DFT results

gas-phase dissociation isoprene⁺ → CH2CHC(CH2)2⁺ (rearranged) + H, parent molecule: 2-methyl-1,3-butadiene by ωB97M-V//ωB97X-D3(BJ) (remark: not checked against measurements) => energy change on dissociation at 0 K 3.07 eV
gas-phase unimolecular decomposition of the PO2Br cation to PO2 + Br⁺ by ωB97M-V//ωB97X-D3(BJ) (remark: not checked against measurements) => energy change on dissociation at 0 K 2.70 eV
the gas-phase dissociation HfF3(NH3)⁺ → HfF2(NH3)⁺ + F by ωB97M-V//ωB97X-D3(BJ) (remark: not checked against measurements) => energy change on dissociation at 0 K 6.85 eV
gas-phase decomposition of the Si(SH)3⁻ anion to SH⁻ and neutral Si(SH)2 by ωB97M-V//ωB97X-D3(BJ) (remark: not checked against measurements) => energy change on dissociation at 0 K 1.91 eV
gas-phase dissociation PCl2(NEt2)⁻ → PCl(NEt2) + Cl⁻ by ωB97M-V//ωB97X-D3(BJ) (remark: not checked against measurements) => energy change on dissociation at 0 K 0.77 eV
gas-phase dissociation RuMeCl⁻ → RuCl⁻ + CH3 by ωB97M-V//ωB97X-D3(BJ) (remark: not checked against measurements) => energy change on dissociation at 0 K 3.02 eV
unimolecular decomposition of the free WHF3 cation to F + WHF2⁺ by ωB97M-V//ωB97X-D3(BJ) (remark: not checked against measurements) => energy change on dissociation at 0 K 5.14 eV
gas-phase fragmentation [HNCO]⁺ → [CO]⁺ + NH, parent molecule: isocyanic acid by ωB97M-V//ωB97X-D3(BJ) (remark: not checked against measurements) => energy change on dissociation at 0 K 6.46 eV